Calculated properties

r2SCAN+rVV10 predicts that the (100) surface of Nd2SiS (space group I41/amd) has a γ_surf of 0.89 J m-2.
r2SCAN meta-GGA predicts that tetragonal Ni6GaTe2 (space group I-4m2, #119) has a formation energy of -0.14 eV per atom.
r2SCAN+rVV10 predicts that orthorhombic AuSb (space group Pmma, #51) has an average energy of a set of vacancies of 0.18 eV.
r2SCAN meta-GGA gives orthorhombic SrIr2O6 (010) (space group Pnma, #62) a γ_surf of 1.11 J m-2.
HSE06 hybrid DFT predicts that cubic Y27GeN26 (space group Fm-3m, #225) has a calculated Eg of 0.00 eV.
r2SCAN meta-GGA predicts that triclinic Tm7Ta8MnC16 (space group P-1, #2) has a shear modulus of elasticity of 173 GPa and an E-modulus of 411 GPa.
r2SCAN+U predicts that rhombohedral V3MoO6 (space group R3, #146) has a calculated density of 5.40 g/cm3 and an energy relative to the most stable decomposition products of 14 meV per atom.
r2SCAN meta-GGA gives pyrite-type magnesium difluoride a shear modulus of elasticity of 63 GPa and an E-modulus of 160 GPa. Measurements on MgF2 (P42/mnm) find a shear modulus of 53.9 GPa and a Young's modulus of 138 GPa (298 K).